Simulation summary

Mo2KF7 in C2 by a study of an altermagnet's splitting in HSE06 (with r2SCAN+U's k-mesh correction) (remark: from a coarse k-mesh) => average altermagnetic spin splitting (HSE06) 0.008 eV
BaCaN2H2 in I4/mcm by hybrid DFT (HSE06) => heat of formation -0.62 eV atom⁻¹
NaNbSi2O6 in C2/c by DFT (r2SCAN) => magnetic moment 0.00 μB per atom
sodium hexafluorocobaltate(III) in P2_1/c by DFT (r2SCAN) => ρ_calc 3.46 g/cm3, E_hull (compound itself excluded from the hull) -54 meV per atom, atomization energy per atom 4.05 eV atom⁻¹